Simulation summary

crystal	system	theory	remark	reaction energy from separated reactants to separated products [eV]
C dangling bond with three Si back bonds near the interface of SiO₂ on 4H-SiC{0001} polar faces	0.8 Å into the 4H-SiC from interface 2, the C face, (000-1), of 4H-SiC against SiO2, total charge 0, reaction: C• + HCl → C-Cl + H	r²SCAN+rVV10	one path at one site in one model; not checked against measurements	2.60
near-interface Si dangling bond (back bonds: 2 Si, 1 O) in a HfO₂/SiO₂/Si(001) stack	0.6 Å into the Si from interface 1, the upper (001) face of Si against SiO2, total charge 0, reaction: Si• + H2 → Si-H + H	r2SCAN	one path at one site in one model; the same calculation in HSE06 missed its lab check	1.12